Within r2SCAN+U, a random solid solution of Ta2V0.25Co0.75O6 (P42/mnm, no. 136) is found to have an avg. NN spacing (V–O) of 2.12 Å and an avg. NN spacing (Co–O) of 2.11 Å. Within r²SCAN, a neutral indium monovacancy (VIn) in Pt5InSi (P4/mmm, no. 123) (at the In-rich extreme) (remark: ends as Pt on In's site beside a vacancy of Pt) is found to have an unrelaxed formation energy E_f of 3.47 eV and a Δμ_tot of 0.0 μB. Interstitial H in TiGeO4 (P21/c) was studied in r2SCAN with HSE06 band edges (remark: further charges may be stable), where its zero-phonon transition energy for hole capture by the q = 0 defect equals 3.03 eV, its Franck–Condon shift for hole capture at charge 0 equals 0.65 eV, its avg. phonon energy (h⁺ capture at q = 0) equals 87 meV, its S (Huang–Rhys, lower bound) for h⁺ capture at q = 0 equals 7.5, its classical barrier ΔE_b for non-radiative hole capture in the 0 charge state equals 2.19 eV and its emission maximum assuming radiative hole capture by a center of charge 0 equals 2.38 eV. Within HSE, interstitial H next to interstitial O in monoclinic HfO2 (P21/c) is found to have an E_b (Fermi level in the middle of the gap, energy cost of separating the pair) of 1.10 eV, an E_b (Fermi level at the conduction band minimum, energy cost of separating the pair) of -0.10 eV and an E_b (neutral pair from neutral constituents, energy cost of separating the pair) of 3.17 eV. Within r2SCAN with HSE06 band edges, a zinc-on-tin antisite (ZnSn) in zinc orthostannate (Cmmm, no. 65) (in the growth regime where the defect forms most readily) (remark: further charges may be stable) is found to have a defect formation enthalpy with the Fermi energy at midgap of 2.51 eV. Within r2SCAN+rVV10 with HSE06 band edges, fluorine at the tellurium position (FTe) in ZnBeTe2 (Pmn21, no. 31) (lattice site 2a (0 0.39 0.27), growth environment most favourable for its incorporation) is found to have a defect formation energy of the +1 charge state for E_F at the valence band edge of 1.67 eV, a defect formation energy of the 0 charge state for E_F at the valence band edge of 3.27 eV and a defect formation energy of the -1 charge state for E_F at the valence band edge of 4.13 eV. Within r²SCAN, a random solid solution of Mo3Ge0.25Ga0.75 (Pm-3n, no. 223) is found to have a cell volume per atom of 15.1 Å³/atom. Aluminum at the titanium position (AlTi) in Ba2HfTiO6 (P4mm, no. 99) was studied in r2SCAN with HSE06 band edges, where its zero-phonon line (ZPL) for electron capture at q = 0 equals 3.13 eV, its structural relaxation energy after a defect of charge 0 captures an electron equals 1.13 eV, its mean phonon energy E_ph for capture of an electron by the 0 charge state equals 51 meV, its lower bound on the Huang–Rhys factor S for electron capture in charge state 0 equals 21.9, its classical nonradiative multiphonon (NMP) barrier for electron capture in charge state 0 equals 0.89 eV and its emission peak energy for radiative electron capture in charge state 0 equals 2.00 eV. A native copper interstitial (Cu_i) in CuNbO3 (P21/c, no. 14) (in the growth regime where the defect forms most readily) was studied in r2SCAN with HSE06 band edges, where its defect formation enthalpy with the Fermi energy at midgap equals 2.08 eV. Within r²SCAN, the (001) face of BaSnO2 (P21/c, no. 14) (O termination above Ba2Sn2O2) is found to have a surface energy of 0.59 J m⁻². An oxygen monovacancy (VO) in MgZn3O4 (Cm, no. 8) (lattice site 2a (0.31 0 0.3), growth environment most favourable for its incorporation) was studied in r2SCAN with HSE06 band edges (remark: further charges may be stable), where its defect formation enthalpy with the Fermi energy at midgap equals 0.43 eV. S on N's site next to a vacancy of B in BN (F-43m) was studied in r²SCAN (remark: S_N–v_B(0) has rearranged away from the named sites), where its E_b (S_N• + V_B′ ⇌ (S_N–V_B)×, energy cost of separating the pair) equals 3.83 eV. The (100) face of PtSnSe4 (C2/m, no. 12) (Se termination above Se and PtSn) was studied in r2SCAN+rVV10, where its surface energy equals 0.19 J m⁻². The (111) face of TmNiBi (F-43m, no. 216) (Bi termination above Ni) was studied in r²SCAN, where its WF equals 4.79 eV. A tellurium monovacancy (VTe) in Bi6Ti3TeO18 (P1, no. 1) (in the growth regime where the defect forms most readily) was studied in r2SCAN with HSE06 band edges, where its defect formation enthalpy with the Fermi energy at midgap equals 4.13 eV. Within r2SCAN with HSE06 band edges, Lu on Nb's site in fergusonite LuNbO4 (C2/c) (remark: further charges may be stable) is found to have an unpaired electron number in the q = 0 state of 0.00, an unpaired electron number in the q = -1 state of 1 and an unpaired electron number in the q = -2 state of 0.00.